Compound; Space group; Method; Result
SrMnGe; P4/nmm; r2SCAN; "density 4.94 g cm⁻³; energy relative to competing phases -67 meV per atom; E_coh 3.54 eV/atom"
YMg5Pt6Sn3; P31m; PBE; "density 9.59 g cm⁻³; energy relative to competing phases -2 meV per atom; E_coh 4.39 eV/atom; Fermi-level density of states 0.45 per eV per atom"